compound & method & remark & reaction energy (each species adsorbed separately) [eV] \\
\hline
H-elimination step cyclo[C(CH₂)CHCHCHCHCH]* → cyclo[C(CH)CHCHCHCHCH]* + H* on an Mo(110) slab & RPBE//rev-vdW-DF2 & not checked against measurements & -0.05 \\
elementary step CH₂C(C)C(CH₂)O* + * → CH₂CO* + CH₂CC* on Ru(10-11) & optB88-vdW//rev-vdW-DF2 & not checked against measurements & -0.24 \\